DFT results

r2SCAN on HSE06 geometries run on α-quartz GeO2, Ti_Ge defect, charge +1, spin 1/2, about C1 symmetry, nucleus: Ge with 4 O at 1.71 to 1.85 Å, 1.85 Å from the atom with the most spin (remark: a lower, rearranged state exists; the isotropic part lacks core polarization) finished: ⁷³Ge Fermi contact hyperfine interaction = 11.3 MHz, b(⁷³Ge) (hyperfine tensor with A∥ = a + 2b) = 0.38 MHz
r2SCAN + T-matrix and Boltzmann transport run on wurtzite ZnO (space group P63mc), C on O's site, charge +4, C relaxed off the site, like an interstitial beside a vacancy, no free-carrier scattering, averaged over directions (remark: this method missed its lab check on dopants that give free carriers; the defect's scattering is probably a little low; rough, as it's largely extrapolated to long waves; rough, as an atom is too loosely held to be harmonic) finished: lattice thermal conductivity at room temperature for a defect concentration of 1 × 10²¹ cm⁻³ = 3.24 W/m·K
harmonic transition-state theory on rev-vdW-DF2 run on reaction MoHCp(CO)3* → MoH(CO)3* + (Cp)* on Mo(110) precovered with 1.7 (Cp) per nm², in-plane cell area 1.75 nm² (remark: this method missed its lab check on clean surfaces' barriers; an adsorbed state may be short-lived; it may split as it lands; only an estimate, as no saddle converged; may be too fast, as any rise to the separated fragments isn't counted) finished: log10 of the forward rate constant in s⁻¹ at 200 °C = -17.5, log10 of the forward rate constant in s⁻¹ at 300 °C = -12.3, log10 of the forward rate constant in s⁻¹ at 400 °C = -8.6
optB88-vdW//rev-vdW-DF2 run on decomposition of surface-bound CCCHCHO to surface-bound CHCHCC and oxygen adatom on Ir(100) (remark: not checked against measurements) finished: energy of reaction with all species adsorbed separately = -0.25 eV